DFT results

Formula  Case  Theory  Remark  Ga 2p core-level shift (CLS) from the mean Ga binding energy in the pristine film [eV]
amorphous In-Ga-Zn oxide (In:Ga:Zn = 10:1:1)  Ga atom (neighbours O at 1.82, 1.85 and 1.91 Å; H at 1.63 Å; nearest metal In at 3.09 Å; 1.63 Å from the defect) at an O vacancy holding one H (charge +1; as H on metal; the missing O was bonded to 2 In and 1 Ga; nearest metals Ga at 2.0 Å, In at 2.3 Å, In at 2.7 Å, Zn at 3.7 Å and Ga at 3.8 Å)  LAK ΔSCF on r2SCAN geometries  not checked against measurements; a learned potential made the glass; without the cell's charged background, about 0.2 eV higher per unit of positive charge  0.71